Calculated properties

We ran r²SCAN+rVV10 on AsSBr (P21/c) and found that its VBM-referenced center of mass of the occupied Br 4p partial DOS is -2.09 eV.

We ran r²SCAN+rVV10 on K3AlTe3 (P2_1/c) and found that its VBM-referenced center of mass of the occupied Te 5p partial DOS is -1.19 eV.

We ran r²SCAN+rVV10 on Tl2HgSn3Br8 (R3m) and found that its VBM-referenced center of mass of the occupied Sn 5s partial DOS is -5.31 eV, its 5p-projected electron count per Sn site in the occupied bands is 1.5, its 4p-projected electron count per Br site in the occupied bands is 5.4 and its VBM-referenced center of mass of the occupied Br 4p partial DOS is -2.62 eV.

We ran r²SCAN+rVV10 on RbGaCl4 (Pnma) and found that its VBM-referenced center of mass of the occupied Cl 3p partial DOS is -1.08 eV.

When SbSI (Pnma) is calculated with r²SCAN+rVV10, the VBM-referenced center of mass of the occupied I 5p partial DOS is -1.84 eV.

We ran DFT (r2SCAN) on AgGe2AsS6 (C2/c) and found that its VBM-referenced center of mass of the occupied As 4s partial DOS is -10.50 eV, its 4p-projected electron count per As site in the occupied bands is 2.6, its 3p-projected electron count per S site in the occupied bands is 4.5 and its VBM-referenced center of mass of the occupied S 3p partial DOS is -3.08 eV.

We ran r²SCAN+rVV10 on Sb2AsSe2 (C2/m) and found that its VBM-referenced center of mass of the occupied As 4p partial DOS is -3.19 eV, its 4p-projected electron count per Se site in the occupied bands is 4.5 and its VBM-referenced center of mass of the occupied Se 4p partial DOS is -3.07 eV.

When FrGdCdSe3 (Cmcm) is calculated with r²SCAN+rVV10, the VBM-referenced center of mass of the occupied Se 4p partial DOS is -1.54 eV.

When K2BeSnS4 (I-4) is calculated with r²SCAN+rVV10, the VBM-referenced center of mass of the occupied S 3p partial DOS is -1.76 eV.

When CeCuInS3 (Cmcm) is calculated with DFT (r2SCAN), the VBM-referenced center of mass of the occupied In 5s partial DOS is -2.89 eV, the 5p-projected electron count per In site in the occupied bands is 0.9, the 3p-projected electron count per S site in the occupied bands is 4.6 and the VBM-referenced center of mass of the occupied S 3p partial DOS is -2.90 eV.

We ran r²SCAN+rVV10 on La2CuGaSe5 (Cmc21) and found that its VBM-referenced center of mass of the occupied Ga 4s partial DOS is -7.35 eV, its 4p-projected electron count per Ga site in the occupied bands is 1.7, its 4p-projected electron count per Se site in the occupied bands is 4.6 and its VBM-referenced center of mass of the occupied Se 4p partial DOS is -2.64 eV.

When RbSrBiCl6 (P-31c) is calculated with r²SCAN+rVV10, the VBM-referenced center of mass of the occupied Cl 3p partial DOS is -1.35 eV.

We ran r²SCAN+rVV10 on HfTe4Br6 (P-1) and found that its VBM-referenced center of mass of the occupied Br 4p partial DOS is -1.93 eV.

We ran r²SCAN+rVV10 on KBiZn2Cl8 (R-3) and found that its VBM-referenced center of mass of the occupied Zn 3d partial DOS is -5.34 eV, its 3p-projected electron count per Cl site in the occupied bands is 5.6 and its VBM-referenced center of mass of the occupied Cl 3p partial DOS is -1.87 eV.

We ran r²SCAN+rVV10 on AgNb2PS10 (C2/c) and found that its VBM-referenced center of mass of the occupied S 3p partial DOS is -3.69 eV.

We ran r²SCAN+rVV10 on Rb2Ce2Se5 (Cmce) and found that its VBM-referenced center of mass of the occupied Se 4p partial DOS is -1.86 eV.